compound, symmetry, case, theory, remark, result
interstitial H atom near the interface of a Si3N4 layer on Si(111), -, "0.8 Å into the amorphous Si3N4 from interface 2, bonded to 1 N at charge +1, bonded to 1 Si at charge -1", r2SCAN, "one site in one model; shallow levels aren't counted; the H stays a proton, with its electrons on the stack's own atoms", stable charge with the Fermi level at the VBM of Si 1 e; stable charge with the Fermi level at the CBM of Si -1 e
amorphous In-Ga-Zn oxide (In:Ga:Zn = 1:2:1), -, "Ga atom (bonded to 4 O; 3.75 Å from the defect) at interstitial H (charge +1; as a hydroxyl; nearest metals In at 2.6 Å, Zn at 2.7 Å, In at 2.8 Å, Zn at 2.9 Å and In at 3.0 Å)", r2SCAN, "not checked against measurements; a learned potential made the glass; without the cell's charged background, about 0.2 eV higher per unit of positive charge; with the core hole its sign may differ", initial-state Ga 1s binding-energy shift (relative to its element's mean in the defect-free film) -0.10 eV; initial-state Ga 1s binding-energy shift (relative to the same atom without the defect) 0.00 eV
HfC, Fm-3m, interstitial Cr, RPBE on r2SCAN geometries, not checked against measurements, solution energy (against bulk Cr) 6.69 eV
V_N defect in the interface region of SiO2 on GaN(1-100), -, 0.5 Å into the GaN from interface 1, HSE06, one site in one model; one charge is only metastable; this method missed its lab check, transition level above valence band of GaN (-1/-2) 4.13 eV; transition level above valence band of GaN (-2/-3) 4.66 eV
2×1-reconstructed (100) face of silicon with each row consisting of identically oriented NH2–Si–Si–H dimers, -, "band of the antisymmetric N-H stretch of NH2 bonded to Hf and Si (one mode per cell) at the reacting site after the step N-H* + Hf(NEtMe)4 → N-Hf(NEtMe)3* + HNEtMe, 1.2 nm² cell", PBEsol, not checked against measurements; the product may have lower forms, "infrared intensity (per cell, field normal to the surface) 0.0 km/mol"
clean Ag(111), -, "Cl atom (in ClMoO2; bonded to Mo) of the adsorbed product of the step MoO2Cl2 → MoO2Cl* + Cl*, coverage 0.87 per nm²", PBEsol ΔSCF on r2SCAN+rVV10 geometries, "its lab check passed, but had no case like this; the product may have lower forms", "core-level Cl 2p3/2 binding energy (from the Fermi level, calibrated to one measured line) 198.58 eV"
vitreous LaAlO3, -, "reaction Al-O + H2O → Al-OH + H-O of one molecule with one Al-O bond, at one 1.71 Å bond picked for a low transition state, with the attacked Al bonded to 4 O, and the leaving O to 1 Al and 2 La at angles of 128° and 130° to the bond", r2SCAN+rVV10, "barely checked against measurements; a learned potential made the glass; other bonds change too; probably about 0.2 eV too low, to judge by coupled cluster on molecules; the search is unsure in glasses with a metal; the attacked bond doesn't fully break; includes a lasting rearrangement of the glass", transition-state energy (relative to the free gas and the empty glass) 0.02 eV
amorphous InGaZnO4 with a surface OH density of 6.9 nm⁻², -, "band of the antisymmetric Si-O stretch of O bonded to Ga and Si (mixed with the Ga-O stretch of O bonded to Ga and Si; one mode per cell) at the reacting site after the step O-H* + O-SiH2(NHtBu)* → (O)2SiH2* + tBuNH2 (earlier: SiH2(NHtBu)2 binds at O-H and loses NHtBu as tBuNH2), 1.2 nm² cell", PBEsol, "not checked against measurements; one small patch, and a learned potential made the glass; the product may have lower forms", "infrared intensity (per cell, field normal to the surface) 3.1 km/mol"
clean monoclinic HfO2(-111) surface, -, "C atom (in C6H16NSi; bonded to 3 H and C; one of 4 alike) of reacted SiH3(NiPr2) (split into C6H16NSi (on O) and H (on Hf)), coverage 0.76 per nm²", PBEsol ΔSCF on r2SCAN+rVV10 geometries, not checked against measurements; other products may be lower, core-level C 1s binding-energy shift (relative to C bonded to 3 H and C in gaseous SiH3(NiPr2)) -0.32 eV
H-terminated Si0.5Ge0.5(100)-(2×1) (one H per dimer atom), -, "surface Si atom (bonded to 2 Si and Ge, and to Al of the adsorbate; level with the adsorbate-free surface's top heavy atom) beside the adsorbed product of the step Si-H* + AlMe2(OiPr) → Si-AlMe(OiPr)* + CH4, coverage 0.82 per nm²", HSE06 ΔSCF on r2SCAN+rVV10 geometries, "its lab check passed, but had no case like this; one random arrangement of the alloy; the product may have lower forms", "core-level Si 2p3/2 binding energy (from the vacuum level of the adsorbate-free surface, calibrated to one measured line) 103.77 eV; core-level Si 2p3/2 binding-energy shift (relative to the substrate's own line) -0.23 eV"
amorphous indium gallium zinc oxide with an atomic ratio of In:Ga:Zn = 3:2:1, -, "H atom (neighbours Zn at 1.77 Å (which has 4 O), In at 1.85 Å (5 O); nearest O at 2.52 and 2.54 Å) at interstitial H (charge -1; as H on metal; nearest metals Zn at 1.8 Å, In at 1.8 Å, In at 2.7 Å, Zn at 3.3 Å and Zn at 3.3 Å)", HSE06 on r2SCAN geometries, "such values missed their lab check, which had only other elements; a learned potential made the glass; usually not the lowest form at this charge", quadrupole coupling C_Q of ²H 0.059 MHz; field-gradient asymmetry η 0.35
β-Si3N4(0001) with surface densities of 6.0 nm⁻² for NH2 and 6.0 nm⁻² for NH, -, "band of the antisymmetric Si-N stretch of N bonded to Hf and two Si (one mode per cell) at the reacting site after the step N-H* + HfI4 → N-HfI3* + HI, 1.5 nm² cell", rev-vdW-DF2, such values missed their lab check in r2SCAN+rVV10; the product may have lower forms, harmonic wavenumber 1019 cm-1
amorphous In-Zn oxide (In:Zn = 5:1), -, "In atom (bonded to 5 O at 2.09 to 2.22 Å) (the lower in coupling of 2 such), defect-free, quenched sample 6", HSE06 on r2SCAN geometries, "such values missed their lab check, which had only other elements; a learned potential made the glass", quadrupole coupling C_Q of ¹¹⁵In 138 MHz
oxygen interstitial near the heterointerface of an amorphous La2O3 film on amorphous SiO2, -, "3.3 Å into the amorphous La2O3 from interface 1, bonded to 3 La + 1 O at charge 0, bonded to 4 La at charge -2", HISS, one site in one model; shallow levels aren't counted; the defect moves or rebonds away from this site, stable charge with the Fermi level at the VBM of amorphous La2O3 0.00 e; stable charge with the Fermi level at the CBM of amorphous La2O3 -2 e
clean Ge(001)-2×1, -, "reaction Si3H8(g) → Si3H7* + H* (dissociative adsorption) at neighbouring atoms of two dimers in one row (bare Ge and bare Ge), 2.56 nm² cell", HSE06-D3(BJ)//r2SCAN+rVV10, not checked against measurements, adsorption energy before reaction (negative if bound) -1.09 eV; reaction energy (from the separated reactants to the product) -2.01 eV
amorphous indium gallium zinc oxide with an atomic ratio of In:Ga:Zn = 1:3:6, -, "O atom (bonded to 1 Ga and 2 Zn; 3.85 Å from the defect) at an O vacancy with one H 4.2 Å away (charge -1; as H on metal; the missing O was bonded to 1 Ga and 3 Zn; the metals nearest to the vacant site are Zn at 1.4 Å, Zn at 1.4 Å, Zn at 1.6 Å, Zn at 3.4 Å and Zn at 3.4 Å)", r2SCAN, "not checked against measurements; a learned potential made the glass; metals trap two of the electrons, and in HSE06 such forms are almost never as stable as charge +1; without the cell's charged background, about 0.2 eV higher per unit of positive charge; with the core hole its sign may differ", initial-state O 1s binding-energy shift (relative to its element's mean in the defect-free film) 0.10 eV; initial-state O 1s binding-energy shift (relative to the same atom without the defect) -0.10 eV